DFT results

Crystal	Symmetry	Theory	ΔH<sub>f</sub> [eV atom⁻¹]
monoclinic HfGa<sub>4</sub>Al	P2<sub>1</sub>/m, no. 11	DFT-r2SCAN	-0.18
YScPt4Ga2	P-6m2	DFT-r2SCAN	-1.11
rhombohedral Ba<sub>2</sub>CuZn<sub>6</sub>Al	R-3m, no. 166	DFT-r2SCAN	-0.22
monoclinic La<sub>5</sub>Mg<sub>2</sub>	C2/m, no. 12	DFT-r2SCAN	-0.06